Simulation summary

Within r²SCAN+rVV10, Pb₂La₄I₃ (P3̄m1) is found to have a dNN(Pb–La) of 3.21 Å and a dNN(La–I) of 3.32 Å.

LaBi₃Ni₄O₁₂ (P1) was studied in r²SCAN+U, where its dNN(Ni–O) equals 2.00 Å, its dNN(Bi–O) equals 2.09 Å and its dNN(La–O) equals 2.28 Å.

Ti₅Nb₂Co₂Zn (P4/mbm) was studied in r²SCAN, where its dNN(Ti–Co) equals 2.36 Å, its dNN(Ti–Zn) equals 2.68 Å and its dNN(Nb–Co) equals 2.85 Å.

Ca₂Au₂Ge (C2/c) was studied in r²SCAN, where its dNN(Au–Ge) equals 2.68 Å and its dNN(Ca–Au) equals 3.07 Å.

LaAuTe2 (Pbcm) was studied in r²SCAN+rVV10, where its dNN(Au–Te) equals 2.68 Å and its dNN(La–Te) equals 3.24 Å.

Within r²SCAN, Ba2ZrF8 (Pnma) is found to have a dNN(Zr–F) of 2.07 Å and a dNN(Ba–F) of 2.70 Å.

Within r²SCAN, BaAlSn (P6̄m2) is found to have a dNN(Al–Sn) of 2.68 Å and a dNN(Ba–Al) of 3.74 Å.

Within r²SCAN+rVV10, CePuH₂I₄ (P6̄m2) is found to have a dNN(Ce–H) of 2.38 Å, a dNN(Pu–H) of 2.38 Å, a dNN(Pu–I) of 3.19 Å and a dNN(Ce–I) of 3.23 Å.

Na2ZnSnO4 (P2/m) was studied in r²SCAN, where its dNN(Sn–O) equals 2.05 Å, its dNN(Zn–O) equals 2.14 Å and its dNN(Na–O) equals 2.33 Å.

Sr₂Rh₃ (Cmce) was studied in r²SCAN, where its dNN(Rh–Rh) equals 2.55 Å and its dNN(Sr–Rh) equals 3.12 Å.

Within r²SCAN, RhIrB (P2₁/m) is found to have a dNN(Rh–B) of 2.10 Å and a dNN(Ir–B) of 2.12 Å.

Within r²SCAN, RbAcPd₂H₆ (C2/c) is found to have a dNN(Pd–H) of 1.71 Å, a dNN(Ac–H) of 2.56 Å and a dNN(Rb–H) of 2.85 Å.